crystal, symmetry, method, formation energy [eV atom⁻¹]
AlAsInP, Pmc2_1, optB88-vdW, -0.42
RhSi6Sr, P4/mmm, PET-MAD-S 1.6 (machine-learned potential), -0.26